At the r2SCAN with hybrid band edges level, a-Hf₀.₈Nb₀.₂O₁.₈N₀.₂/4H-SiC (remark: a learned potential made the glass) shows a ΔEv (hole barrier) of 1.66 eV.